DFT results

tetragonal HfCuSiAs (space group P4/nmm), (100) facet, 7.2 Å film / rMS-RPBEl / density of states within about 0.2 eV of the Fermi level 0.429 states/eV per atom
trigonal Mg-Ag-Ga-Al compound Mg3Ag2Ga4Al2 (space group P-3m1), (10-10) facet, 7.6 Å film / r2SCAN+D4 / density of states within about 0.2 eV of the Fermi level 0.377 states/eV per atom